Cs₂KNaOI₂ [Immm, no. 71] ((001) plane strained biaxially by -2.4%) was studied in DFT (PBEsol), where its energy relative to the unstrained cell equals 6.188 meV/atom and its mean in-plane stress, positive in tension equals -1.205 GPa.